Simulation summary

| Formula | Space group | Case | Method | Remark | Result |
|---|---|---|---|---|---|
| bixbyite In2O3 | Ia-3 | Bi on In's site, C2-symmetric In site, charge +2, no free-carrier scattering, 1e20 defects/cm³ | r2SCAN + T-matrix and Boltzmann transport | this method missed its lab check on dopants that give free carriers; the defect's scattering is probably a little low | κ_L reduction at room temperature 8.7 %; additional thermal resistivity at room temperature 7.1 m K/kW |
| gas-phase dissociation SbMe2(NiPr2)⁻ → SbMe2 + NiPr2⁻ | - | - | ωB97M-V//ωB97X-D3(BJ) | not checked against measurements; the ion is at best metastable | energy of dissociation at 0 K 0.83 eV |
| TiN/o-Hf0.5Zr0.5O2/TiN stack in short circuit ((001)-oriented Pca2_1 film, N-terminated (111) electrodes) | - | 4 cation planes thick, ordered alloy, rock-salt TiN strained to fit the film, abrupt single-domain model, polarization counted from cubic fluorite, polarity named as it started, planes counted from the interface that the polarization points away from | r2SCAN+rVV10 | not checked against measurements; the film didn't stay uniform, so its phase and any polarization are only the starting ones; an electrode reconstructed | DOS(E_F) of cation plane 1 0.00016 per eV per cation; DOS(E_F) of cation plane 2 4.1e-05 per eV per cation; DOS(E_F) of cation plane 3 0.00029 per eV per cation; DOS(E_F) of cation plane 4 0.0048 per eV per cation |
| HfO2 | Pca21 | N on O's site, on the O site with 3 Hf neighbours at a mean 2.10 Å, net spin 1 μB at charge +2 and 0 μB at charge +1, in a metastable form at charge +1 | DD-r2SCAN | such values missed their lab check | emission bandwidth at 0 K for electron capture by a center of charge +2 0.55 eV; full width at half maximum of the emission band at 0 K for hole capture at charge +1 0.55 eV |
| amorphous indium gallium zinc oxide with an atomic ratio of In:Ga:Zn = 3:2:1 | - | Ga atom (with a share of the trapped electrons; neighbours O at 1.88, 1.90 and 1.94 Å; H at 1.96 Å; nearest metal In at 2.74 Å; 1.61 Å from the defect) at an O vacancy holding one H (charge -1; as H on metal; the missing O was bonded to 2 In and 2 Ga; nearest metals Ga at 1.6 Å, In at 2.1 Å, Ga at 2.2 Å, In at 2.8 Å and Zn at 3.4 Å) | r2SCAN ΔSCF | not checked against measurements; a learned potential made the glass; it may ionize in a larger cell; metals trap two of the electrons, and in HSE06 such forms are almost never as stable as charge +1; without the cell's charged background, about 0.2 eV higher per unit of positive charge | Ga 2p core-level shift (CLS) from the mean Ga binding energy in the pristine film -0.43 eV |
| amorphous In-Zn oxide (In:Zn = 1:1) | - | O atom (of a hydroxyl; neighbours Zn at 2.13 Å (which has 4 O), In at 2.24 Å (6 O), In at 2.40 Å (5 O); H at 0.990 Å; 0.99 Å from the defect) at interstitial H (charge +1; as a hydroxyl; nearest metals Zn at 2.2 Å, In at 2.6 Å, In at 2.7 Å, In at 2.7 Å and In at 2.9 Å) | DFT (r2SCAN) | such values missed their lab check; a learned potential made the glass | ¹⁷O quadrupole coupling C_Q (eQV_zz/h) -4.31 MHz; η (EFG) 0.84 |
| gas-phase reaction of Mo(C6H6)(CO)2 with HI giving the oxidative-addition product MoH(C6H6)I(CO)2 | - | - | PBE0-D3(BJ)//ωB97X-D3(BJ) | the same calculation in ωB97M-V missed its lab check on transition metals' reaction enthalpies; the path may end in a higher isomer of the product | enthalpy change of the reaction at 298 K -188.1 kJ mol⁻¹ |
| hydroxylated (101) face of α-cristobalite SiO2 with 4.9 OH nm⁻² present as single silanols | - | band of the Si-O stretch of OH bonded to Si (mixed with the bend of OH bonded to Si; motion of the slab's own bonds; the lower in wavenumber of 2 such; 2 modes per cell) at the reacting site before the step O-H* + Ir(MeCp)(chd) → O-Ir(chd)* + MeCpH (chd = 1,3-cyclohexadiene), simulation cell of 1.6 nm² | DFT-PBEsol | such values missed their lab check in r2SCAN+rVV10 | intensity-weighted harmonic frequency ΣI_iω_i/ΣI_i 891 1/cm |
| an O vacancy near the interface of Al2SiO5 on GaN(0001) | - | 3.0 Å into the amorphous Al2SiO5 from interface 1, the Ga face, (0001), of GaN against Al2SiO5, at a site bonded to 1 Al + 1 Si | HISS | one site in one model; includes a wider rearrangement of the stack; not converged with the cell's size; a lower structure may be missing; the same calculation in HSE06 missed its lab check | (+2/0) charge transition level above the VBM of GaN 2.63 eV |
| ZnF2(110) | - | ligand transfer F* + Al(CH3)3 → CH3* + AlF(CH3)2, which hands CH3 to a top Zn atom (originally bonded to 5 F), 1.65 nm² cell | RPBE//r2SCAN+rVV10 | not checked against measurements | E(most strongly bound state found) − E(separated reactants) -0.87 eV; ΔE (most strongly bound state found → separated products) 0.98 eV |
| NO adsorbed on Al-terminated NiAl(100) | - | - | rev-vdW-DF2 | this method missed its lab check | ΔE_ads (negative for stable adsorption) -3.98 eV; energy of formation from NH3(g), H2O(g) and H2(g) 0.24 eV |
| alpha-alumina | - | point defect Ir_Al, charge -3, spin 1/2, about C1 symmetry, nucleus: O with 4 Al at 1.84 to 2.02 Å, 2.76 Å from the atom with the most spin | PBEsol on HSE06 geometries | this charge is never the stable one | isotropic part of the ¹⁷O hyperfine tensor -76.6 MHz; anisotropic ¹⁷O hyperfine coupling constant b (A∥ = a + 2b) -9.54 MHz; ¹⁷O C_Q 2.11 MHz; Voronoi spin population of the atom 0.083 electrons |